## CHC(C)O adsorbed on O-precovered Rh(211) with 16.9 O atoms per nm², lateral cell area: 1.07 nm²
rev-vdW-DF2 results
remark: the surface itself rearranges; the layer rearranges into a higher form than its reference, and a lower one may exist; an adsorbed state may be short-lived; the layer has a lower arrangement that the search missed; may include a further rebuilding of the surface; the layer is metastable
d(C_ads–Rh_surf), shortest: 1.94 Å
d(O_ads–Rh_surf), shortest: 2.04 Å
maximum C-C bond length within the adsorbate: 1.48 Å
internal C-H bond length of the adsorbate: 1.10 Å
internal C-O bond length of the adsorbate: 1.30 Å